Calculated properties

Task: estimate the HSE06 on r²SCAN+rVV10 geometries result for Sr-doped layered hexagonal ZnO (25% of cation sites, layers held flat) (σ = 0, single SQS configuration, Zn36Sr12O48) (remark: not checked against measurements).
Answer: highest filled level relative to the wurtzite phase's (aligned at the anions) 0.02 eV and lowest empty level relative to the wurtzite phase's (aligned at the anions) 0.00 eV

Q: What does HSE06 on r²SCAN+rVV10 geometries give for Y-doped layered hexagonal GaN (33.3% of cation sites, layers held flat) (σ = 0, single SQS configuration, Ga32Y16N48) (remark: not checked against measurements)?
A: The highest filled level relative to the wurtzite phase's (aligned at the anions) is 0.71 eV and the lowest empty level relative to the wurtzite phase's (aligned at the anions) is -0.10 eV.